harmonic transition-state theory on r²SCAN+rVV10//rev-vdW-DF2 gives the reaction cyclo[CH(O)CH2CH2CHCHCH]* → chd* + O* on Mo(110) (chd: 1,3-cyclohexadiene) (remark: the same calculation in rev-vdW-DF2 missed its lab check on barriers) a log10 of the forward rate coefficient in s⁻¹ at 200 °C of 9.6, a log10 of the forward rate coefficient in s⁻¹ at 300 °C of 10.3, a log10 of the forward rate coefficient in s⁻¹ at 400 °C of 10.8 and a log10 of the reverse rate constant in s⁻¹ at 300 °C, per site at unit coverages of -3.1.
harmonic transition-state theory on optB88-vdW//rev-vdW-DF2 gives *RuH(PF2)2(PF3)2 → *Ru(PF2)2(PF3)2 + *H over Ru(0001) (remark: the same calculation in rev-vdW-DF2 missed its lab check on barriers; a bond is so stretched that an adsorbate may be little more than its pieces) a log10 of the forward rate coefficient in s⁻¹ at 200 °C of 12.7, a log10 of the forward rate coefficient in s⁻¹ at 300 °C of 12.7 and a log10 of the forward rate coefficient in s⁻¹ at 400 °C of 12.8.
harmonic transition-state theory on r²SCAN+rVV10//rev-vdW-DF2 predicts that the reaction Al(N(CH3)2)2* + CuCl* → Al(N(CH3)2)2Cl* + Cu* on Al-terminated θ-CuAl2(001) (remark: the same calculation in rev-vdW-DF2 missed its lab check on barriers; the barrier may be too low, as DFT didn't follow the whole path) has a log10 of the forward rate coefficient in s⁻¹ per surface site at 200 °C, for unit coverages of the reactants of 7.1, a log10 of the forward rate coefficient in s⁻¹ per surface site at 300 °C, for unit coverages of the reactants of 8.3 and a log10 of the forward rate coefficient in s⁻¹ per surface site at 400 °C, for unit coverages of the reactants of 9.1.
harmonic transition-state theory on rev-vdW-DF2 predicts that *AlH3Br → *AlH3 + *Br over W(110) (remark: this method missed its lab check on barriers) has a log10 of the forward rate coefficient in s⁻¹ at 200 °C of 7.2, a log10 of the forward rate coefficient in s⁻¹ at 300 °C of 8.0, a log10 of the forward rate coefficient in s⁻¹ at 400 °C of 8.6 and a log10 of the reverse rate constant in s⁻¹ at 300 °C, per site at unit coverages of 5.5.
harmonic transition-state theory on optB88-vdW//rev-vdW-DF2 gives bond scission in SiHBr* yielding SiH* + Br* on hexagonal MoSi2(10-11) terminated by Si atoms (remark: the same calculation in rev-vdW-DF2 missed its lab check on barriers) a log10 of the forward rate coefficient in s⁻¹ at 200 °C of 8.7, a log10 of the forward rate coefficient in s⁻¹ at 300 °C of 9.4 and a log10 of the forward rate coefficient in s⁻¹ at 400 °C of 9.9.
harmonic transition-state theory on r²SCAN+rVV10//rev-vdW-DF2 predicts that the reaction CHNC(CH3)NC* → CNC(CH3)NC* + H* on Ni(111) (remark: the same calculation in rev-vdW-DF2 missed its lab check on barriers) has a log10 of the forward rate coefficient in s⁻¹ at 200 °C of 13.0, a log10 of the forward rate coefficient in s⁻¹ at 300 °C of 13.1, a log10 of the forward rate coefficient in s⁻¹ at 400 °C of 13.1 and a log10 of the reverse rate constant in s⁻¹ at 300 °C, per site at unit coverages of 5.6.
harmonic transition-state theory on optB88-vdW//rev-vdW-DF2 predicts that TiH(NH2)Cl* → TiH(NH2)* + Cl* on N/Ti-terminated TiN(100) (remark: the same calculation in rev-vdW-DF2 missed its lab check on barriers) has a log10 of the forward rate coefficient in s⁻¹ at 200 °C of -0.1, a log10 of the forward rate coefficient in s⁻¹ at 300 °C of 2.1, a log10 of the forward rate coefficient in s⁻¹ at 400 °C of 3.7 and a log10 of the reverse rate constant in s⁻¹ at 300 °C, per site at unit coverages of 10.8.
harmonic transition-state theory on r²SCAN+rVV10//rev-vdW-DF2 gives *CHNH2 → *NH2 + *CH on the Al-terminated (100) facet of RuAl (remark: the same calculation in rev-vdW-DF2 missed its lab check on barriers) a log10 of the forward rate coefficient in s⁻¹ at 200 °C of 6.8, a log10 of the forward rate coefficient in s⁻¹ at 300 °C of 8.0, a log10 of the forward rate coefficient in s⁻¹ at 400 °C of 8.8 and a log10 of the reverse rate constant in s⁻¹ at 300 °C, per site at unit coverages of 0.7.
harmonic transition-state theory on rev-vdW-DF2 gives CH2CNH* → CH2CN* + H* on Ni/Si-terminated NiSi(111) (remark: this method missed its lab check on barriers; the surface itself rearranges) a log10 of the forward rate coefficient in s⁻¹ at 200 °C of 0.1, a log10 of the forward rate coefficient in s⁻¹ at 300 °C of 2.4, a log10 of the forward rate coefficient in s⁻¹ at 400 °C of 4.0, a log10 of the reverse rate constant in s⁻¹ at 300 °C, per site at unit coverages of -0.9 and a reactive sticking coefficient at 300 °C (log10) of 0.0.
harmonic transition-state theory on RPBE//rev-vdW-DF2 gives the reaction Rh(acac)(cod)* → Rh(cod)* + acac* on Rh(111) precovered with 10.2 H per nm² (1.57 nm² cell, acac: acetylacetonate, cod: 1,5-cyclooctadiene) (remark: DFT didn't follow the whole path; may be too fast, as any rise to the separated fragments isn't counted; the reactant is unbound in this method, so this means little) a log10 of the forward rate coefficient in s⁻¹ at 200 °C of 9.6, a log10 of the forward rate coefficient in s⁻¹ at 300 °C of 10.3 and a log10 of the forward rate coefficient in s⁻¹ at 400 °C of 10.8.
harmonic transition-state theory on optB88-vdW//rev-vdW-DF2 gives the reaction Mo(OH)* → MoO* + H* on Si-terminated Mo3Si(110) (remark: the same calculation in rev-vdW-DF2 missed its lab check on barriers; the barrier may be too low, as DFT didn't follow the whole path) a log10 of the forward rate coefficient in s⁻¹ at 200 °C of -1.4, a log10 of the forward rate coefficient in s⁻¹ at 300 °C of 1.0, a log10 of the forward rate coefficient in s⁻¹ at 400 °C of 2.7 and a log10 of the reverse rate constant in s⁻¹ at 300 °C, per site at unit coverages of 1.9.
harmonic transition-state theory on RPBE//rev-vdW-DF2 gives the reaction Ta((CH3)3CN)(N(CH3)2)(NH2)* + H* → Ta((CH3)3CN)(NH2)* + HN(CH3)2* on N-terminated ε-TaN(10-11) (remark: the saddle is only one stage's, and another may be higher; a much lower path may exist; DFT didn't follow the whole path) a log10 of the forward rate coefficient in s⁻¹ per surface site at 200 °C, for unit coverages of the reactants of -9.9, a log10 of the forward rate coefficient in s⁻¹ per surface site at 300 °C, for unit coverages of the reactants of -6.0, a log10 of the forward rate coefficient in s⁻¹ per surface site at 400 °C, for unit coverages of the reactants of -3.2 and a log10 of the reverse rate constant in s⁻¹ at 300 °C, per site at unit coverages of -0.4.
harmonic transition-state theory on optB88-vdW//rev-vdW-DF2 predicts that cyclo[CCH(O)CH2CH2CHCHCH2CH2]* + * → cyclo[CCH(O)CH2CH2CCHCH2CH2]* + H* over Ir(111) (remark: the same calculation in rev-vdW-DF2 missed its lab check on barriers) has a log10 of the forward rate coefficient in s⁻¹ at 200 °C of 13.0, a log10 of the forward rate coefficient in s⁻¹ at 300 °C of 13.0, a log10 of the forward rate coefficient in s⁻¹ at 400 °C of 13.1 and a log10 of the reverse rate constant in s⁻¹ at 300 °C, per site at unit coverages of 7.3.
harmonic transition-state theory on rev-vdW-DF2 predicts that *CCHCHCHC → *CHCHC + *CHC on the Si-terminated (111) facet of NiSi2 (remark: this method missed its lab check on barriers; the surface itself rearranges) has a log10 of the forward rate coefficient in s⁻¹ at 200 °C of 0.8, a log10 of the forward rate coefficient in s⁻¹ at 300 °C of 2.9 and a log10 of the forward rate coefficient in s⁻¹ at 400 °C of 4.4.
harmonic transition-state theory on optB88-vdW//rev-vdW-DF2 predicts that AlClF2(ads) → AlClF(ads) + F(ads) on Al-terminated Al3Ti(110) (remark: the same calculation in rev-vdW-DF2 missed its lab check on barriers) has a log10 of the forward rate coefficient in s⁻¹ at 200 °C of 6.2, a log10 of the forward rate coefficient in s⁻¹ at 300 °C of 7.4, a log10 of the forward rate coefficient in s⁻¹ at 400 °C of 8.2, a log10 of the reverse rate constant in s⁻¹ at 300 °C, per site at unit coverages of 11.5 and a reactive sticking coefficient at 300 °C (log10) of 0.0.
harmonic transition-state theory on optB88-vdW//rev-vdW-DF2 predicts that conversion of surface-bound cyclo[C(CH2)CHCHCHCH] to cyclo[C(CH2)CCHCHCH] by O adatoms, with OH* as co-product, on Pt(111) (remark: the same calculation in rev-vdW-DF2 missed its lab check on barriers) has a log10 of the forward rate coefficient in s⁻¹ per surface site at 200 °C, for unit coverages of the reactants of -1.9, a log10 of the forward rate coefficient in s⁻¹ per surface site at 300 °C, for unit coverages of the reactants of 0.7, a log10 of the forward rate coefficient in s⁻¹ per surface site at 400 °C, for unit coverages of the reactants of 2.5 and a log10 of the reverse rate constant in s⁻¹ at 300 °C, per site at unit coverages of 8.5.